Simulation summary

At the rev-vdW-DF2 level, (CH3)2NNH2 adsorbed on Mo(110) precovered with 1.1 PhMe per nm² (1.75 nm² cell) shows a smallest bond length between N of the adsorbate and Mo of the surface of 2.30 angstrom, an intra-adsorbate C–N bond length of 1.48 angstrom and a length of the N–N bond in the adsorbed state of 1.48 angstrom.